Calculated properties

Within r²SCAN-D4//ωB97X-D3(BJ), electron attachment to an isolated Si(CF3)Cl3 molecule with dissociation into neutral SiCl3 and the CF3⁻ anion (remark: not checked against measurements) is found to have a thermochemical threshold at 0 K of 1.78 eV.

the gas-phase reaction Rh(C5Me5)(CO)2 + H2 → RhH(CO)2 + C5Me5H was studied in transition-state theory on CCSD(T)//PBE0-D3(BJ) (remark: not checked against measurements; the saddle lies below the separated products; oxidative addition wasn't searched), where its log10 of the reaction frequency per molecule (s⁻¹) in 100 Pa of co-reactant at 200 °C equals -14.9, its log10 of the reaction frequency per molecule (s⁻¹) in 100 Pa of co-reactant at 300 °C equals -11.6 and its log10 of the reaction frequency per molecule (s⁻¹) in 100 Pa of co-reactant at 400 °C equals -9.4.

Within ωB97M-V//ωB97X-D3(BJ), gas-phase RuF2(NH2) fragmenting into RuF(NH2) and atomic fluorine (remark: not checked against measurements; a ground state's spin is unsure) is found to have a BDE at 0 K of 3.98 eV.

gas-phase SnH3Br fragmenting into SnH3 and atomic bromine was studied in ωB97M-V//ωB97X-D3(BJ) (remark: not checked against measurements), where its BDE at 0 K equals 3.33 eV.

Interstitial Al at the Si core of the basal 90° Shockley partial in SiC in P63mc (4H polytype, Burgers vector 1/3⟨1-100⟩, line along ⟨11-20⟩, glide plane (0001), core structure: glide set, with the double-period reconstruction, one defect per 12.3 Å of line) was studied in dielectric-dependent r²SCAN hybrid on r²SCAN geometries (remark: the same calculation in r2SCAN missed its lab check in Si), where its binding energy to the dislocation (positive = attractive) for a mid-gap Fermi level, charge state +1 at the core and +3 in the bulk equals 1.95 eV.

A Si atom (in C4H12NSi; bonded to N and 2 C, and to O of the surface) of the adsorbed product of the step O-H* + SiMe2(NMe2)2 → O-SiMe2(NMe2)* + HNMe2 on a-SiO2 functionalized with OH at 4.1 groups/nm² (adsorption density 0.69 nm⁻²) was studied in PBEsol ΔSCF on r²SCAN+rVV10 geometries (remark: its lab check passed, but had no case like this; one small patch, and a learned potential made the glass; the surface is metastable, as it has a lower form; the product may have lower forms), where its Si 2p3/2 core-level binding energy (CLBE, from the surface's pre-adsorption vacuum level, aligned to one measured peak) equals 107.06 eV and its Si 2p3/2 binding energy shift relative to the substrate peak equals -1.53 eV.

Au on Al's site in L12 Al3Sc in Pm-3m was studied in r2SCAN (remark: not checked against measurements), where its relaxation volume ΔV_rel equals 0.9 Å^3, its lower bound over defect orientations of the formation energy change per unit tensile biaxial strain in the (001) plane equals -30 meV/%, its largest (most positive or least negative) strain derivative of the formation energy among defect orientations, (001) biaxial tension equals 3 meV/%, its lowest slope of formation energy vs. tensile strain among defect orientations, uniaxial stress along [100] equals -13 meV/% and its maximum ∂E_form/∂ε over orientations, uniaxial tension along [100] with lateral relaxation equals 15 meV/%.

Within transition-state theory on r²SCAN+rVV10, the reaction Ge (second layer) + Si (top layer) → Ge (top layer) + Si (second layer) (direct exchange between the top two layers; the two bonded atoms swap places directly, with no adatom or vacancy to help) on hydrogen-passivated silicon (001) 2×1 surface at −1.5% strain parallel to the surface (A = 2.29 nm² per surface cell) (remark: not checked against measurements; a spin crossing wasn't calculated; a structure isn't fully relaxed) is found to have a decadic logarithm of the kinetic constant for passing over the barrier, k in s⁻¹, at 400 °C of -11.3, a decadic logarithm of the kinetic constant for passing over the barrier, k in s⁻¹, at 600 °C of -5.5, a decadic logarithm of the kinetic constant for passing over the barrier, k in s⁻¹, at 800 °C of -1.8 and a decadic logarithm of the kinetic constant for passing over the barrier, k in s⁻¹, at 1000 °C of 0.7.

MoO2Cl2 adsorbed on a full inhibitor layer of N,N-dimethylaniline (bound by PhNMe2 → C8H10N* + ½ H2; 2.0 per nm²), less one molecule per cell, on bare Mo(110) (1.54 nm² cell) was studied in r²SCAN+rVV10, where its shortest adsorbate–surface O–Mo distance (O of the adsorbate, Mo of the surface) equals 2.11 Å, its nearest molecule-to-surface Mo-Mo distance equals 2.61 Å, its Δz of the precursor's Mo from the undisturbed layer's top heavy atom, positive above it equals -1.0 Å and its Q_Bader(adsorbate) equals -1.95 e.

a V_O centre in the near-interface region of the Al2O3/4H-SiC(0001) system (4H-SiC(0001)/a-Al2O3, Si face, interface 1, 4.8 Å into a-Al2O3, site coordinated by 4 Al) was studied in TASK (remark: one site in one model; a lower structure may be missing; the same calculation in HSE06 missed its lab check), where its U_eff (q = +1) equals -0.37 eV.

Within LAK + Landauer transport, Co substituting for Si at the asymmetric 61.9° grain boundary (1 -5 5)/(-7 -1 1) (Σ17) in fluorite CoSi2 (lowest arrangement found, 3.96 antisite atoms per nm²) (remark: the same calculation in r2SCAN missed its lab check on pure metals' clean boundaries; includes any change in the boundary's own structure; may depend on the cell's size; without spin, though a magnetic state lies lower; may not be converged) is found to have a solute-induced increase in specific grain boundary resistance of 0.45 fΩ m².

rutile TiO2 with 1 Ga for Ti and 1 interstitial H in 16 formula units (lowest arrangement found, stress-free, space group P1) was studied in PBEsol (remark: not checked against measurements; the rutile cell can't hold a distortion that may lower it), where its lowest non-acoustic phonon frequency at the gamma point (49-atom cell, LO-TO splitting omitted) equals 44 cm^-1 and its highest optic-mode wavenumber at the Brillouin-zone centre (cell of 49 atoms, LO–TO splitting omitted) equals 3280 cm^-1.

gaseous ScCl3(OMe2) (name: trichloro(dimethyl ether)scandium) was studied in r²SCAN-D4//ωB97X-D3(BJ) (remark: not checked against measurements), where its vertical ionisation energy (VIE) equals 10.11 eV, its adiabatic IP equals 9.73 eV, its EA_adiab equals 0.57 eV and its VDE (anion) equals 1.29 eV.

Within PBEsol, the symmetric (101)[010] tilt GB in CuAl2 (θ phase) decorated with C interstitials (solute coverage 1.08 atoms/nm²) (remark: not checked against measurements; a lower structure of the clean boundary exists) is found to have an E_seg at the most stable site vs. the same site type in bulk CuAl2 (negative if bound) of -0.63 eV.

Within r²SCAN-D4//ωB97X-D3(BJ), the gas-phase dissociative electron attachment e⁻ + AlMe3(OH2) → AlMe3⁻ + H2O (remark: not checked against measurements) is found to have a thermochemical threshold at 0 K of 0.63 eV.

one F atom filling a single Ni vacancy 3.3 Å beneath the Ni/Si-terminated (010) facet of NiSi (b < a < c setting, F relaxes off-site) was studied in r²SCAN+rVV10 on rescaled rev-vdW-DF2 geometries (remark: the same calculation in rev-vdW-DF2 missed its lab check on pure metals), where its energy to replace nickel with fluorine, using ferromagnetic solid nickel and gas-phase HF minus ½ H2 as reservoirs equals 3.25 eV and its ΔE_seg (this site minus the equivalent site at 5.0 Å depth) equals -0.16 eV.

N-for-S substitution in a freestanding 1T-phase HfS2 monolayer was studied in rev-vdW-DF2 (remark: depends on the cell's size; a lower bound, as the guest's own compounds aren't counted; not checked against measurements), where its neutral defect formation energy (Hf-rich, N from N2 gas) equals -1.03 eV and its neutral defect formation energy (S-rich, N from N2 gas) equals 1.33 eV.

The reaction Hf(NMe2)4 → Hf(NMe2)3* + NMe2* (Hf(NMe2)4 = tetrakis(dimethylamido)hafnium) at a full inhibitor layer of pyridine (bound by pyridine → C5H4N* + H*; 3.8 per nm²) on clean C54-TiSi2(001) surface (1.57 nm² periodic slab, gas held at 10 Pa) was studied in transition-state theory on optB88-vdW//r²SCAN+rVV10 (remark: not checked against measurements; an unconfirmed saddle; the inhibitors move aside, over an unknown barrier; the product can fall back, so it assumes a further step that takes 1 s; the slab has a lower form; with estimated vibrations), where its log10 of the net rate per site in s⁻¹ at 150 °C, for this reaction in the absence of competing ones equals -31.0, its log10 of the net rate per site in s⁻¹ at 250 °C, for this reaction in the absence of competing ones equals -27.3 and its log10 of the net rate per site in s⁻¹ at 350 °C, for this reaction in the absence of competing ones equals -25.9.

PtCd in P4/mmm (r2SCAN structure) was studied in LAK + Boltzmann transport with a constant mean free path (remark: not checked against measurements), where its transverse orbital magnetoresistance ratio averaged over three axes for field times mean free path of 100 T nm equals 0.46 %, its transverse orbital magnetoresistance ratio averaged over three axes for field times mean free path of 1000 T nm equals 17 %, its ordinary (orbital) longitudinal magnetoresistance averaged over three axes at a field–mean-free-path product of 100 T nm equals 0.097 % and its ordinary (orbital) longitudinal magnetoresistance averaged over three axes at a field–mean-free-path product of 1000 T nm equals 2.0 %.

Within RPBE on rescaled rev-vdW-DF2 geometries, Ni substituting for one Si atom at a depth of 4.4 Å in Si-terminated tetragonal WSi2(112) (remark: the same calculation in rev-vdW-DF2 missed its lab check on pure metals) is found to have an energy of substituting an atom from ferromagnetic solid nickel for silicon, with the removed atom going to solid silicon of 1.39 eV.

Within rev-vdW-DF2 on r²SCAN+rVV10 geometries, a lone Pd atom on free-standing graphene with a V3 trivacancy (remark: the same calculation in r2SCAN+rVV10 missed its lab check) is found to have an E_sheet + E_free atom − E_sheet+atom at the most stable site of 5.68 eV and an energy at the global minimum site vs. adatom on the pristine sheet of -4.38 eV.

Within detailed balance with unit sticking on r²SCAN+rVV10//rev-vdW-DF2, AlI3 adsorbed on Cu(111) (remark: the same calculation in rev-vdW-DF2 missed its lab check on binding energies) is found to have a lg(k_des/s⁻¹) at T = 200 °C of -13.3, a lg(k_des/s⁻¹) at T = 300 °C of -8.1 and a lg(k_des/s⁻¹) at T = 400 °C of -4.5.

the gas-phase DEA reaction Hf(SiH3)Cl3 + e⁻ → Hf(SiH3)Cl2 + Cl⁻ was studied in CCSD(T)//ωB97X-D3(BJ) (remark: not checked against measurements), where its thermochemical threshold at 0 K equals 1.89 eV.

The reaction OH* + aniline → NHPh* + H2O on OH-covered wurtzite CoO(0001) (5.7 bridging OH/nm²) as a model for the native oxide on Co (1.40 nm² periodic slab, gas held at 10 Pa) was studied in transition-state theory on HSE06-D3(BJ)//r²SCAN+rVV10 (remark: not checked against measurements), where its −kB d ln k_des/d(1/T) of the gaseous product at 250 °C equals 0.88 eV and its 250 °C desorption rate constant of the gaseous product, as log10(k/s⁻¹) equals 8.0.